Computed values

the gas-phase dissociative electron attachment e⁻ + PF3 → PF2⁻ + F
functional: ωB97M-V//ωB97X-D3(BJ)
remark: not checked against measurements
reaction threshold energy from thermochemistry at 0 K: 4.89 eV

isolated Li atom on a suspended pristine 1T-PtSe2 monolayer
functional: RPBE on r²SCAN+rVV10 geometries
remark: not checked against measurements
through-sheet diffusion barrier from where the atom lands: 1.61 eV

the reaction O2* → 2 O* on Si-terminated MnP-type RhSi(011) (axes b < a < c)
functional: rev-vdW-DF2
remark: not checked against measurements
reaction energy for separately adsorbed reactants and products: -2.35 eV

WN in Pm-3m, Al on W's site, rich limits set by the pure elements or spontaneous vacancies, ignoring other compounds
functional: r2SCAN meta-GGA
remark: not checked against measurements
Al impurity formation energy in the W-rich limit, referenced to bulk Al: 0.63 eV
Al impurity formation energy in the N-rich limit, referenced to bulk Al: -0.33 eV

zinc-blende aluminum phosphide in F-43m, cubic, N_P, under the most favourable growth conditions for the dopant, Δμ_N = -1.76 eV and Δμ_P = 0 eV relative to the elemental phases
functional: r²SCAN with HSE06 band edges
remark: not checked against measurements
formation energy at the VBM for charge state 0: 1.79 eV
formation energy at the VBM for charge state -1: 4.54 eV
defect formation energy at mid-gap: 1.79 eV

neutral Co atom interacting with a neutral Tc atom in vacuum, lowest unrestricted SCF solution located
functional: scalar-relativistic PBE0
remark: unlike r2SCAN's
N↑ − N↓ at 1.5 Å separation: 0.00
N↑ − N↓ at 1.8 Å separation: 6

monoclinic hafnium oxide in P21/c, monoclinic, Si_Hf, spin magnetic moments of 0 and 1 μB in charge states 0 and -1, respectively, metastable in charge state 0
functional: HISS
remark: such values missed their lab check
reorganization energy in charge state 0, from the optimized geometry of charge state -1: 2.26 eV

wurtzite Al0.75Sc0.25N doped with 8.33% B on the cation sites, biaxially strained (+3%) (0001) film, single Al32Sc12B4N48 SQS, coherent polarization reversal through the layered hexagonal phase
functional: GGA-PBEsol
remark: the same calculation in r2SCAN+rVV10 missed its lab check; real films switch at far lower fields
E_c,int from the path's maximum slope, forward direction: 11.9 MV/cm
E_c (intrinsic, max. path slope, backward): 14.1 MV/cm

one additional Ga atom in an amorphous borosilicate network with four B atoms per 15 Si atoms, E_F at midgap
functional: HSE06 on r²SCAN geometries
remark: not checked against measurements; the glass is a bond-switching model
ground-state charge state: 1 e

titanium diboride in P6/mmm, hexagonal, Co_B
functional: r2SCAN meta-GGA
Co Bader charge: -0.97 e
Co site moment, m(Co): 0.0 μ_B
trace of the relaxation volume tensor: 9.0 Å3
nearest Co–B separation: 1.87 Å
nearest Co–Ti separation: 2.41 Å

ZrO2 (Pca2₁) doped with Sn at 18.8% of the cation sublattice, fully relaxed, one Zr26Sn6O64 special quasirandom structure (SQS), single-domain, x_1 along the long axis and x_3 along P, with P referenced to fluorite
functional: HSE06 hybrid DFT
remark: not checked against measurements
effective d33,f of a film clamped by its substrate, along c: -7.38 pm/V

reaction MoOCl4* + Si* → MoOCl3* + SiCl* on Si-terminated hexagonal MoSi2(10-11)
functional: optB88-vdW//rev-vdW-DF2
remark: this method puts whole depositions too far uphill
reaction energy for separately adsorbed reactants and products: -0.67 eV